compound & symmetry & case & theory & remark & result \\
\hline
(100) Ti$_6$CN$_2$O$_3$ surface & C2/m, No. 12 & 19.1 Å thick film & MACE-MPA-0 (machine-learned potential) & - & surface energy 1.23 J m⁻² \\
FeIrPt6 & I4/mmm, tetragonal & - & PET-OMat-S (machine-learned potential) & - & volume per atom 15.1 Å³/atom \\
Nb$_3$S$_2$ & I4/mmm, No. 139 & - & r2SCAN+D3(BJ) & - & volume per atom 16.8 Å³/atom \\
AuInBi & P6$_3$mc, No. 186 & - & r²SCAN & - & lowest zone-center optical phonon frequency (negative if imaginary) 21.49 1/cm \\
Sc$_4$PtZn$_2$Ga & R-3m, No. 166 & neutral zinc-on-platinum antisite (Zn$_\text{Pt}$), 32-atom supercell & r2SCAN+SOC & - & DOS near E$_F$ (about ±0.4 eV) 0.523 states/eV per atom \\
(110) Hf$_5$CN$_4$ surface & C2/m, No. 12 & 6.0 Å thick film & GGA-PBEsol & - & surface energy 3.04 J m⁻² \\
SnGe$_7$S$_2$Se$_4$Te$_2$ & I4mm, No. 107 & - & GGA-PBEsol & - & formation energy per atom -0.20 eV per atom \\
In$_2$GaAlN$_4$ & Amm2, No. 38 & neutral aluminum vacancy (V$_\text{Al}$), 32-atom supercell & BEEF-vdW & doubtful: the cell, or its vacuum, may be too small for this result & total spin magnetic moment of the cell 1 μ_B; largest atomic spin magnetic moment 0.273 μ_B \\